Calculated properties

r2SCAN predicts that KMg2Cd2P3 in R-3m, #166 has a reciprocal of the direction-averaged inverse hole effective mass of 0.196 mₑ. HSEsol gives KTiF5 in Immm, #71 a calculated band gap of 6.30 eV. PBEsol gives Cs4SiGeS6 in Cm (at 2 GPa) (remark: without LO-TO splitting) a highest-frequency Γ mode without LO–TO splitting of 585 1/cm. HSE06 predicts that ZnSnS2 in C2/m, #12 has a ΔH_f of -0.44 eV per atom.